At the RPBE level, body-centered cubic elemental rubidium (uniaxially strained by +3% along [001], zero transverse strain) shows a DOS near E_F (about ±0.2 eV) of 0.939 states/eV per atom, a mean Fermi velocity ⟨v_F⟩ of 7.389 10⁵ m/s, a strain energy per atom of 0.386 meV/atom and a uniaxial stress σ (positive in tension) of 0.055 GPa. At the r²SCAN level, TiNiGePb (Pmn21) shows a DOS near E_F (about ±0.2 eV) of 0.375 states/eV per atom.